Calculated properties

Within r2SCAN+rVV10, the etch step (*N)2GeF2 + HF(g) + H2O(g) → (*N)GeF3···*NH + H2O(g) (HF adding across the Ge-N back bond, with H2O as the proton's relay; once the site has reacted with 1 HF; Ge in place of the reacting Si atom; the site also has a dative bond to *NH2) on β-Si3N4(0001) with 6.0 NH2 and 6.0 NH per nm² (1.50 nm² cell) is found to have a zero-point correction to the transition-state energy (relative to the separated reactants) of 0.04 eV and a zero-point correction to the reaction energy (from the separated reactants to the separated products) of 0.14 eV.

Within r2SCAN+rVV10, the reaction Ta-O + NH3 → Ta-NH2 + H-O of one molecule with one Ta-O bond in amorphous Ta2O5 (at one 2.13 Å bond picked as typical, with the attacked Ta bonded to 6 O, and the leaving O to 3 Ta at angles of 98° and 147° to the bond) (remark: a learned potential made the glass; rough, as the saddle's unstable mode wasn't resolved; the attacked bond doesn't fully break) is found to have a zero-point correction to the transition-state energy (relative to the free gas and the empty glass) of 0.08 eV.

The reaction Zr-O + H2 → Zr-H + H-O of one molecule with one Zr-O bond in ZrO2 glass (at one 2.16 Å bond picked for a low product, with the attacked Zr bonded to 6 O, and the leaving O to 3 Zr at angles of 101° and 102° to the bond) was studied in r2SCAN+rVV10 (remark: a learned potential made the glass; other bonds change too; the attacked bond doesn't fully break; includes a lasting rearrangement of the glass), where its zero-point correction to the transition-state energy (relative to the free gas and the empty glass) equals 0.19 eV and its zero-point correction to the reaction energy (from the free gas and the empty glass) equals 0.26 eV.

Within r2SCAN+rVV10, the etch step (*O)3Si(OH) + HF(g) + H2O(g) → (*O)2SiF(OH) + *OH + H2O(g) (HF breaking the Si-O back bond, with H2O as the proton's relay) on a-SiO2 with a free-OH surface coverage of 1.4 groups/nm² (at the Si that starts bonded to O at 1.62, O at 1.63, O at 1.65 and O at 1.66 Å, whose 1.66 Å bond breaks, 1.45 nm² cell) (remark: one patch of a glass that a learned potential made; one site of one small amorphous model; the surface is metastable, as it has a lower form) is found to have a zero-point correction to the transition-state energy (relative to the separated reactants) of 0.18 eV.

The reaction Si-C + H2 → Si-H + H-C of one molecule with one Si-C bond in amorphous SiOC (9 at.% C, no H, modeled as Si42C10O64) (at one 1.98 Å bond picked for a low transition state and for a low product, with the attacked Si bonded to 3 O and 1 C, and the leaving C to 4 Si at angles of 108°, 108° and 120° to the bond) was studied in r2SCAN+rVV10 (remark: the glass is a bond-switching model; other bonds change too), where its zero-point correction to the transition-state energy (relative to the free gas and the empty glass) equals 0.16 eV.

The reaction SiH2(g) → SiH2* (addition to dangling bonds; the Si atom bridges the two sites) at two neighbouring atoms of a step's edge (bare Si and bare Si) on otherwise H-terminated 4H-SiC(000-1) with bilayer steps (2.62 nm² cell) was studied in r2SCAN+rVV10 (remark: a structure isn't fully relaxed; its electronic state is in doubt; the saddle may be that of another motion), where its zero-point correction to the transition-state energy (relative to the separated reactants) equals 0.11 eV.

The reaction Si-H + H2 → Si-H + H2 of one molecule with one Si-H bond in hydrogenated amorphous silicon nitride (a-SiN:H, 20 at.% H, Si44N62H26 supercell) (at one 1.48 Å bond picked as typical, with the attacked Si bonded to 1 H and 3 N, and the leaving H to 1 Si) was studied in r2SCAN+rVV10 (remark: the glass is a bond-switching model; other bonds change too), where its zero-point correction to the transition-state energy (relative to the free gas and the empty glass) equals 0.11 eV.

Within r2SCAN+rVV10, the reaction Si-N + HCl → Si-Cl + H-N of one molecule with one Si-N bond in amorphous hydrogenated silicon carbonitride (a-SiCN:H) containing 39 at.% hydrogen (Si36N22C28H54 model) (at one 1.77 Å bond picked for a low transition state, with the attacked Si bonded to 1 H, 1 N and 2 C, and the leaving N to 1 H and 2 Si at angles of 114° and 121° to the bond) (remark: the glass is a bond-switching model; the highest of 2 saddles; a higher saddle may lie on the way) is found to have a zero-point correction to the transition-state energy (relative to the free gas and the empty glass) of 0.06 eV.

The reaction Hf-N + H2O → Hf-OH + H-N of one molecule with one Hf-N bond in Hf2Si2O5N2 glass (at one 2.01 Å bond picked for a low transition state, with the attacked Hf bonded to 3 O and 2 N, and the leaving N to 4 Hf at angles of 96°, 103° and 151° to the bond) was studied in r2SCAN+rVV10 (remark: a learned potential made the glass; other bonds change too; the attacked bond doesn't fully break), where its zero-point correction to the transition-state energy (relative to the free gas and the empty glass) equals -0.01 eV and its zero-point correction to the reaction energy (from the free gas and the empty glass) equals 0.14 eV.

The reaction Na-O + H2O → Na-OH + H-O of one molecule with one Na-O bond in amorphous Na2Si2O5 (at one 2.33 Å bond picked as typical, with the attacked Na bonded to 5 O, and the leaving O to 1 Si and 3 Na at angles of 94°, 101° and 113° to the bond) was studied in r2SCAN+rVV10 (remark: a learned potential made the glass; other bonds change too; the attacked bond doesn't fully break), where its zero-point correction to the transition-state energy (relative to the free gas and the empty glass) equals 0.09 eV and its zero-point correction to the reaction energy (from the free gas and the empty glass) equals 0.12 eV.

Within r2SCAN+rVV10, the reaction Si-N + H2 → Si-H + H-N of one molecule with one Si-N bond in Si2N2O glass (at one 1.73 Å bond picked as typical, with the attacked Si bonded to 1 O and 3 N, and the leaving N to 3 Si at angles of 86° and 119° to the bond) (remark: a learned potential made the glass; other bonds change too; the highest of 3 saddles; rough, as the saddle's unstable mode wasn't resolved; the attacked bond doesn't fully break) is found to have a zero-point correction to the transition-state energy (relative to the free gas and the empty glass) of 0.27 eV.

The ligand transfer F* + Zn(C2H5)2 → C2H5* + ZnF(C2H5), which hands C2H5 to a top Zn atom (originally bonded to 4 F and 1 O) on (10-10) surface of fluorinated wurtzite-type ZnO, 11.9 F atoms/nm² (1.34 nm² cell) was studied in r2SCAN+rVV10 (remark: other bonds change too; the saddle may be that of another motion; the surface is metastable, as it has a lower form), where its zero-point correction to the transition-state energy (relative to the separated reactants) equals 0.00 eV.